When an O atom (bonded to 3 In at 2.09 to 2.19 Å) (the higher in coupling of 2 such) in amorphous In-Zn-O with In:Zn = 5:1 (defect-free quenched configuration #7) is calculated with r2SCAN (remark: such values missed their lab check; a learned potential made the glass), the quadrupole coupling C_Q of ¹⁷O is 3.73 MHz and the field-gradient asymmetry η is 0.36. When an O atom (bonded to 3 Ga and 1 Zn; 2.95 Å from the defect) at interstitial H (charge -1; as H on metal; nearest metals Ga at 1.5 Å, Zn at 2.4 Å, Ga at 2.5 Å, Ga at 2.9 Å and Ga at 3.3 Å) in amorphous Ga-Zn oxide (Ga:Zn = 2:1) is calculated with r2SCAN (remark: such values missed their lab check; a learned potential made the glass; usually not the lowest form at this charge), the quadrupole coupling C_Q of ¹⁷O is -2.76 MHz and the field-gradient asymmetry η is 0.63. When an O atom (bonded to 4 In; 3.68 Å from the defect) at interstitial H (charge +1; as a hydroxyl; nearest metals Zn at 2.4 Å, Zn at 2.5 Å, Zn at 2.5 Å, In at 2.8 Å and Zn at 2.9 Å) in amorphous In-Zn-O with In:Zn = 2:1 is calculated with LAK on r²SCAN geometries (remark: such values missed their lab check; a learned potential made the glass), the quadrupole coupling C_Q of ¹⁷O is 2.48 MHz. We ran HSE06 on r²SCAN geometries on an O atom (bonded to 3 In and 1 Zn; 3.84 Å from the defect) at interstitial H (charge +1; as a hydroxyl; nearest metals Ga at 2.3 Å, Ga at 2.6 Å, In at 2.8 Å, Zn at 2.9 Å and In at 3.0 Å) in amorphous InGaZnO$_4$ quenched at 3 K/ps (remark: such values missed their lab check; a learned potential made the glass; includes a lasting rearrangement of the glass; the sign means little, as η is near 1) and found that its quadrupole coupling C_Q of ¹⁷O is -2.02 MHz. We ran r2SCAN on an O atom (bonded to 3 Ga; 3.96 Å from the defect) at an O vacancy holding one H (charge +1; as H on metal; the missing O was bonded to 3 Ga; nearest metals Ga at 1.9 Å, Ga at 1.9 Å, Ga at 2.2 Å, Ga at 3.2 Å and Ga at 3.4 Å) in amorphous Ga$_2$O$_3$ (a-Ga$_2$O$_3$) (remark: such values missed their lab check; a learned potential made the glass) and found that its quadrupole coupling C_Q of ¹⁷O is 5.56 MHz and its field-gradient asymmetry η is 0.80. We ran HSE06 on r²SCAN geometries on an O atom (bonded to 2 In and 1 Zn at 1.94 to 2.21 Å) in amorphous In-Zn-O with In:Zn = 1:1 (defect-free quenched configuration #6) (remark: such values missed their lab check; a learned potential made the glass) and found that its quadrupole coupling C_Q of ¹⁷O is 4.48 MHz. When an O atom (bonded to 3 Ga; 2.72 Å from the defect) at interstitial H (charge -1; as H on metal; nearest metals Ga at 1.5 Å, Ga at 2.2 Å, Ga at 2.6 Å, Ga at 3.2 Å and Ga at 3.3 Å) in amorphous In-Ga oxide (In:Ga = 1:5) is calculated with HSE06 on r²SCAN geometries (remark: such values missed their lab check; a learned potential made the glass; usually not the lowest form at this charge), the quadrupole coupling C_Q of ¹⁷O is 5.00 MHz. We ran HSE06 on r²SCAN geometries on an O atom (bonded to 3 In at 2.03 to 2.17 Å) in amorphous In$_2$O$_3$ (a-In$_2$O$_3$) (defect-free quenched configuration #7) (remark: such values missed their lab check; a learned potential made the glass; the sign means little, as η is near 1) and found that its quadrupole coupling C_Q of ¹⁷O is -3.50 MHz. We ran HSE06 on r²SCAN geometries on an O atom (bonded to 3 In at 2.06 to 2.14 Å) in amorphous In-Ga oxide (In:Ga = 3:1) (defect-free, quenched sample 8) (remark: such values missed their lab check; a learned potential made the glass) and found that its quadrupole coupling C_Q of ¹⁷O is 5.01 MHz. When an O atom (bonded to 2 In and 2 Ga; 3.73 Å from the defect) at interstitial H (charge -1; as H on metal; nearest metals Ga at 1.7 Å, Ga at 1.8 Å, Ga at 2.6 Å, Zn at 2.7 Å and In at 3.1 Å) in a-In–Ga–Zn–O with cation ratio In:Ga:Zn = 1:4:1 is calculated with HSE06 on r²SCAN geometries (remark: such values missed their lab check; a learned potential made the glass; usually not the lowest form at this charge), the quadrupole coupling C_Q of ¹⁷O is -2.86 MHz. When an O atom (bonded to 1 In and 3 Zn; 2.99 Å from the defect) at an O vacancy holding one H (charge +1; as H on metal; the missing O was bonded to 4 Zn; nearest metals Zn at 1.9 Å, Zn at 2.0 Å, Zn at 2.1 Å, Zn at 3.1 Å and Zn at 3.1 Å) in amorphous In-Zn oxide (In:Zn = 1:5) is calculated with LAK on r²SCAN geometries (remark: such values missed their lab check; a learned potential made the glass), the quadrupole coupling C_Q of ¹⁷O is 2.48 MHz. We ran r2SCAN on an O atom (bonded to 1 Ga and 2 Zn; 3.22 Å from the defect) at an O vacancy holding one H (charge +1; as H on metal; the missing O was bonded to 1 Ga and 3 Zn; nearest metals Zn at 1.8 Å, Zn at 1.8 Å, Zn at 2.7 Å, Zn at 2.9 Å and Ga at 2.9 Å) in a-In–Ga–Zn–O with cation ratio In:Ga:Zn = 1:3:6 (remark: such values missed their lab check; a learned potential made the glass; includes a lasting rearrangement of the glass) and found that its quadrupole coupling C_Q of ¹⁷O is 4.27 MHz and its field-gradient asymmetry η is 0.62. When an O atom (bonded to 1 In and 2 Ga; 1.82 Å from the defect) at interstitial H (charge +1; as a hydroxyl; nearest metals Ga at 2.4 Å, In at 2.6 Å, Ga at 2.8 Å, Ga at 2.9 Å and In at 3.0 Å) in amorphous In-Ga oxide (In:Ga = 2:1) is calculated with LAK on r²SCAN geometries (remark: such values missed their lab check; a learned potential made the glass), the quadrupole coupling C_Q of ¹⁷O is 4.84 MHz. When an O atom (bonded to 1 In and 2 Ga; 3.02 Å from the defect) at interstitial H (charge +1; as a hydroxyl; nearest metals Ga at 2.5 Å, In at 2.6 Å, In at 2.8 Å, In at 3.1 Å and In at 3.3 Å) in a-In–Ga–Zn–O with cation ratio In:Ga:Zn = 3:2:1 is calculated with LAK on r²SCAN geometries (remark: such values missed their lab check; a learned potential made the glass), the quadrupole coupling C_Q of ¹⁷O is 4.84 MHz. We ran r2SCAN on an O atom (bonded to 1 Ga and 2 Zn at 1.83 to 1.95 Å) in amorphous Ga-Zn oxide (Ga:Zn = 1:2) (defect-free, quenched sample 6) (remark: such values missed their lab check; a learned potential made the glass; the sign means little, as η is near 1) and found that its quadrupole coupling C_Q of ¹⁷O is 4.37 MHz and its field-gradient asymmetry η is 0.93. When an O atom (bonded to 3 In and 1 Zn; 2.78 Å from the defect) at an O vacancy (charge +2; the missing O was bonded to 2 In, 1 Ga and 1 Zn; nearest metals In at 2.1 Å, Ga at 2.4 Å, In at 2.7 Å, Zn at 2.7 Å and In at 3.5 Å) in a-In–Ga–Zn–O with cation ratio In:Ga:Zn = 2:1:1 is calculated with LAK on r²SCAN geometries (remark: such values missed their lab check; a learned potential made the glass; the sign means little, as η is near 1), the quadrupole coupling C_Q of ¹⁷O is 1.86 MHz. When an O atom (bonded to 4 Zn at 1.94 to 2.12 Å) in amorphous Ga-Zn-O with Ga:Zn = 1:5 (defect-free quenched configuration #6) is calculated with HSE06 on r²SCAN geometries (remark: such values missed their lab check; a learned potential made the glass; the sign means little, as η is near 1), the quadrupole coupling C_Q of ¹⁷O is 1.52 MHz. We ran LAK on r²SCAN geometries on an O atom (bonded to 1 In, 2 Ga and 1 Zn; 3.02 Å from the defect) at interstitial H (charge +1; as a hydroxyl; nearest metals Ga at 2.4 Å, Ga at 2.5 Å, Ga at 2.6 Å, In at 2.8 Å and Zn at 2.8 Å) in a-In–Ga–Zn–O with cation ratio In:Ga:Zn = 2:3:1 (remark: such values missed their lab check; a learned potential made the glass) and found that its quadrupole coupling C_Q of ¹⁷O is 3.10 MHz. We ran HSE06 on r²SCAN geometries on an O atom (bonded to 3 In; to 3 In and 1 Zn without the defect; 2.70 Å from the defect) at interstitial H (charge -1; as H on metal; nearest metals Zn at 1.6 Å, In at 2.4 Å, Ga at 2.9 Å, In at 3.0 Å and In at 3.0 Å) in amorphous In-Ga-Zn oxide (In:Ga:Zn = 4:1:1) (remark: such values missed their lab check; a learned potential made the glass; usually not the lowest form at this charge) and found that its quadrupole coupling C_Q of ¹⁷O is 3.96 MHz. When an O atom (of a hydroxyl; neighbours In at 2.14 Å (which has 5 O), In at 2.19 Å (5 O), In at 2.34 Å (5 O); H at 1.020 Å; 1.02 Å from the defect) at interstitial H (charge -1; as a hydroxyl; nearest metals Ga at 2.5 Å, In at 2.5 Å, In at 2.7 Å, In at 2.7 Å and In at 2.8 Å) in amorphous In-Ga-O with In:Ga = 1:1 is calculated with LAK on r²SCAN geometries (remark: such values missed their lab check; a learned potential made the glass; it may ionize in a larger cell; metals trap two of the electrons, and in HSE06 such forms are almost never as stable as charge +1; includes a lasting rearrangement of the glass; the sign means little, as η is near 1), the quadrupole coupling C_Q of ¹⁷O is -3.53 MHz and the field-gradient asymmetry η is 0.80. We ran r2SCAN on an O atom (bonded to 2 Ga and 2 Zn; to 2 Ga and 1 Zn without the defect; 2.62 Å from the defect) at an O vacancy holding two H (charge 0; as two H on metals; the missing O was bonded to 3 Ga; nearest metals Ga at 1.7 Å, Ga at 1.9 Å, Ga at 2.1 Å, Zn at 2.9 Å and Ga at 3.0 Å) in amorphous Ga-Zn-O with Ga:Zn = 5:1 (remark: such values missed their lab check; a learned potential made the glass) and found that its quadrupole coupling C_Q of ¹⁷O is 2.27 MHz and its field-gradient asymmetry η is 0.51. We ran HSE06 on r²SCAN geometries on an O atom (bonded to 3 Ga at 1.85 to 1.89 Å) in amorphous In-Ga-Zn oxide (In:Ga:Zn = 1:3:2) (defect-free, quenched sample 6) (remark: such values missed their lab check; a learned potential made the glass) and found that its quadrupole coupling C_Q of ¹⁷O is 6.23 MHz. We ran HSE06 on r²SCAN geometries on an O atom (bonded to 1 Ga and 2 Zn; 2.82 Å from the defect) at an O vacancy with one H 2.8 Å away (charge -1; as H on metal; the missing O was bonded to 2 In, 1 Ga and 1 Zn; the metals nearest to the vacant site are In at 1.5 Å, In at 2.1 Å, Zn at 2.2 Å, Ga at 2.2 Å and Ga at 3.4 Å) in a-In–Ga–Zn–O with cation ratio In:Ga:Zn = 3:1:2 (remark: such values missed their lab check; a learned potential made the glass; metals trap two of the electrons, and in HSE06 such forms are almost never as stable as charge +1) and found that its quadrupole coupling C_Q of ¹⁷O is 5.12 MHz. When an O atom (neighbours Zn at 1.90 Å (which has 4 O), Zn at 1.92 Å (4 O), Zn at 1.96 Å (4 O), Zn at 2.16 Å (4 O); 3.8 Å from the defect) at an O vacancy holding one H (charge -1; as H on metal; the missing O was bonded to 2 In and 2 Zn; nearest metals Zn at 1.9 Å, In at 1.9 Å, Zn at 2.4 Å, In at 2.6 Å and Zn at 3.0 Å) in amorphous In-Zn-O with In:Zn = 1:2 is calculated with HSE06 on r²SCAN geometries (remark: such values missed their lab check; a learned potential made the glass; it may ionize in a larger cell; metals trap two of the electrons, and in HSE06 such forms are almost never as stable as charge +1), the quadrupole coupling C_Q of ¹⁷O is 3.14 MHz and the field-gradient asymmetry η is 0.49. We ran r2SCAN on an O atom (bonded to 3 In and 1 Ga at 2.09 to 2.40 Å) in amorphous In-Ga-O with In:Ga = 1:2 (defect-free quenched configuration #7) (remark: such values missed their lab check; a learned potential made the glass) and found that its quadrupole coupling C_Q of ¹⁷O is 3.70 MHz and its field-gradient asymmetry η is 0.07. When an O atom (bonded to 3 In and 1 Zn at 2.09 to 2.30 Å) in a-In–Ga–Zn–O with cation ratio In:Ga:Zn = 3:1:1 (defect-free quenched configuration #7) is calculated with HSE06 on r²SCAN geometries (remark: such values missed their lab check; a learned potential made the glass), the quadrupole coupling C_Q of ¹⁷O is -2.42 MHz. When an O atom (bonded to 1 In, 1 Ga and 1 Zn at 1.86 to 2.15 Å) in a-In–Ga–Zn–O with cation ratio In:Ga:Zn = 2:1:3 (defect-free quenched configuration #6) is calculated with r2SCAN (remark: such values missed their lab check; a learned potential made the glass), the quadrupole coupling C_Q of ¹⁷O is 5.09 MHz and the field-gradient asymmetry η is 0.29. We ran LAK on r²SCAN geometries on an O atom (neighbours Zn at 1.97 Å (which has 4 O), Zn at 1.97 Å (4 O), Ga at 2.00 Å (5 O), Zn at 2.08 Å (4 O); 2.56 Å from the defect) at an O vacancy (charge +2; the missing O was bonded to 4 Zn; nearest metals Zn at 1.9 Å, Zn at 2.2 Å, Zn at 2.4 Å, Zn at 2.7 Å and Zn at 2.9 Å) in amorphous In-Ga-Zn oxide (In:Ga:Zn = 1:1:2) (remark: such values missed their lab check; a learned potential made the glass) and found that its quadrupole coupling C_Q of ¹⁷O is 3.28 MHz and its field-gradient asymmetry η is 0.40. When an O atom (bonded to 3 Ga; 3.31 Å from the defect) at an O vacancy with one H 2.3 Å away (charge -1; as H on metal; the missing O was bonded to 1 In, 2 Ga and 1 Zn; the metals nearest to the vacant site are Ga at 1.6 Å, In at 1.7 Å, Ga at 2.5 Å, Zn at 2.6 Å and In at 3.7 Å) in a-In–Ga–Zn–O with cation ratio In:Ga:Zn = 1:2:1 is calculated with HSE06 on r²SCAN geometries (remark: such values missed their lab check; a learned potential made the glass; metals trap two of the electrons, and in HSE06 such forms are almost never as stable as charge +1), the quadrupole coupling C_Q of ¹⁷O is 5.57 MHz. We ran HSE06 on r²SCAN geometries on an O atom (bonded to 3 In; 3.55 Å from the defect) at interstitial H (charge +1; as a hydroxyl; nearest metals Zn at 2.5 Å, In at 2.8 Å, In at 2.9 Å, In at 3.0 Å and In at 3.0 Å) in a-In–Ga–Zn–O with cation ratio In:Ga:Zn = 10:1:1 (remark: such values missed their lab check; a learned potential made the glass; the structure isn't a minimum in HSE06; includes a lasting rearrangement of the glass) and found that its quadrupole coupling C_Q of ¹⁷O is 3.72 MHz. When an O atom (bonded to 1 Ga and 3 Zn at 1.91 to 2.02 Å) in amorphous Ga-Zn-O with Ga:Zn = 1:1 (defect-free quenched configuration #8) is calculated with r2SCAN (remark: such values missed their lab check; a learned potential made the glass), the quadrupole coupling C_Q of ¹⁷O is -2.50 MHz and the field-gradient asymmetry η is 0.72. We ran r2SCAN on an O atom (bonded to 2 In and 2 Zn; 3.10 Å from the defect) at interstitial H (charge +1; as a hydroxyl; nearest metals Zn at 2.3 Å, Zn at 2.5 Å, In at 2.8 Å, In at 2.8 Å and In at 3.0 Å) in amorphous In-Zn-O with In:Zn = 1:3 (remark: such values missed their lab check; a learned potential made the glass; includes a lasting rearrangement of the glass) and found that its quadrupole coupling C_Q of ¹⁷O is 3.41 MHz and its field-gradient asymmetry η is 0.42.